{"compound": "Al4Te2SeS", "space_group": "P3m1", "method": "PBE+D3(BJ)", "orientationally averaged effective hole mass (harmonic average) [mₑ]": 0.377}
{"compound": "Mn₂CoNi", "space_group": "Pmmm", "method": "PBE", "magnetic moment [Bohr magnetons per atom]": 0.02}
{"compound": "CdSn₅O₆", "system": "2D sheet", "method": "PBE", "remark": "doubtful", "ionization energy [eV]": 5.20}
{"compound": "PbHfO2", "space_group": "R3m", "method": "PBEsol", "calculated density [g/cm3]": 9.574, "average nearest-neighbour interatomic distance [Å]": 2.112, "lattice parameter along the a axis [Å]": 3.536, "unit-cell parameter c [Å]": 20.07, "average Pb-site bond length (3 nearest neighbors) [Å]": 2.681}